Calculated properties

[r2SCAN + spin-orbit coupling] YNaGeO4 in Pnma, conduction electrons: Seebeck coefficient at 900 K and a carrier concentration of 1e+18 cm⁻³ = -537 uV/K, Seebeck coefficient at 900 K and a carrier concentration of 1e+19 cm⁻³ = -340 uV/K, Seebeck coefficient at 900 K and a carrier concentration of 1e+20 cm⁻³ = -159 uV/K
[r2SCAN + spin-orbit coupling] Ga2CuAgSe4 in I-4, p-type conduction (remark: The undoped crystal's own electrons and holes change the coefficient by 10 μV/K or more up to 10¹⁸ per cm³ at 600 K and up to 10¹⁹ at 900 K, and the second set's often at heavier doping and lower temperature too. Those values, of which some even have their sign reversed, hang on the gap, and on giving electrons and holes the same relaxation time. r2SCAN usually makes a gap too narrow. HSE06 gives these bands a gap of 1.28 eV): Seebeck coefficient at 900 K and a carrier concentration of 1e+18 cm⁻³ = -142 uV/K, Seebeck coefficient at 900 K and a carrier concentration of 1e+19 cm⁻³ = 442 uV/K, Seebeck coefficient at 900 K and a carrier concentration of 1e+20 cm⁻³ = 327 uV/K, Seebeck coefficient at 900 K and a carrier concentration of 1e+21 cm⁻³ = 162 uV/K
[r2SCAN + spin-orbit coupling] Sn2BeMgP4 in I-4, conduction electrons: Seebeck coefficient at 900 K and a carrier concentration of 1e+18 cm⁻³ = -681 uV/K, Seebeck coefficient at 900 K and a carrier concentration of 1e+19 cm⁻³ = -484 uV/K, Seebeck coefficient at 900 K and a carrier concentration of 1e+20 cm⁻³ = -298 uV/K, Seebeck coefficient at 900 K and a carrier concentration of 1e+21 cm⁻³ = -147 uV/K
[HSE06 + spin-orbit coupling] BiSb3Te6 in Cm, p-type conduction: Seebeck coefficient at 900 K and a carrier concentration of 1e+18 cm⁻³ = 36 uV/K, Seebeck coefficient at 900 K and a carrier concentration of 1e+19 cm⁻³ = 76 uV/K, Seebeck coefficient at 900 K and a carrier concentration of 1e+20 cm⁻³ = 187 uV/K, Seebeck coefficient at 900 K and a carrier concentration of 1e+21 cm⁻³ = 67 uV/K